First-principles data

Formula & Space group & Case & Theory & Remark & Theoretical bandgap [eV] \\
\hline
ordered Hg0.2Zn0.7Cd0.1S0.4Se0.6 & Cm & - & r2SCAN & - & 1.07 \\
MgZr4Rh5 & P4/mmm & - & PBEsol & - & 0.00 \\
Cr4Ru & - & thin film exposing the (100) face, around 10 Å thick, {210} surface in the parent cubic setting, substitutional Ta on the outermost Cr sites & r2SCAN & doubtful & 0.00 \\
(110)-oriented BaPdCuGa2 surface & P4/nmm & 10.9 Å slab & HSE06 & - & 0.00 \\